Rb2CrCl2F4 (I4/mmm) | r2SCAN+U | E$_{form}$: -2.52 eV/atom
rhombohedral BaNiRhCu (R3m, No. 160) | r2SCAN | Drude plasma frequency: 3.01 eV | root-mean-square Fermi velocity: 4.06 ×10⁵ m/s | figure of merit ρ$_{0λ}$: 22.5 ×10⁻¹⁶ Ω m² | plasma frequency along the direction where it is lowest: 1.59 eV | ħω_p (max): 3.51 eV | best-axis ρλ: 16.1 ×10⁻¹⁶ Ω m²